DFT results

Within DFT (r2SCAN), tetragonal CuPd5As in P4/mmm, tetragonal is found to have an elastic modulus c11 of 223 GPa, an elastic modulus c12 of 132 GPa, an elastic modulus c13 of 142 GPa, an elastic modulus c33 of 213 GPa, an elastic modulus c44 of 65.3 GPa and an elastic modulus c66 of 65.5 GPa.